{"formula": "Au3 Ir1", "sg": "Pm-3m, no. 221", "xc": "PET-OMat-S (machine-learned potential)", "remark": "without LO-TO splitting", "maximum zone-center phonon frequency (no LO-TO splitting) [1/cm]": 155}
{"formula": "IrCuZn6", "sg": "Pmm2", "xc": "PBEsol", "remark": "without LO-TO splitting", "maximum zone-center phonon frequency (no LO-TO splitting) [1/cm]": 238}
{"formula": "B3 In3 P1 Sb5", "sg": "Pmm2, no. 25", "xc": "PET-MAD-S 1.6 (machine-learned potential)", "remark": "without LO-TO splitting", "maximum zone-center phonon frequency (no LO-TO splitting) [1/cm]": 732}
{"formula": "Ru4Ir5", "sg": "I4/mmm", "xc": "PBEsol", "remark": "without LO-TO splitting", "maximum zone-center phonon frequency (no LO-TO splitting) [1/cm]": 243}
{"formula": "NaRhS2", "sg": "P-3m1", "xc": "LDA", "remark": "without LO-TO splitting", "maximum zone-center phonon frequency (no LO-TO splitting) [1/cm]": 338}
{"formula": "Ga5 In1 P6", "sg": "Pmm2, no. 25", "xc": "PBEsol", "remark": "without LO-TO splitting", "maximum zone-center phonon frequency (no LO-TO splitting) [1/cm]": 379}
{"formula": "tristrontium dibismuthide (Sr3Bi2)", "sg": "R-3, no. 148", "xc": "PBEsol", "remark": "without LO-TO splitting", "maximum zone-center phonon frequency (no LO-TO splitting) [1/cm]": 137}
{"formula": "Br6 Rb1 Ta1", "sg": "R-3m, no. 166", "xc": "PET-MAD-S 1.6 (machine-learned potential)", "remark": "without LO-TO splitting", "maximum zone-center phonon frequency (no LO-TO splitting) [1/cm]": 229}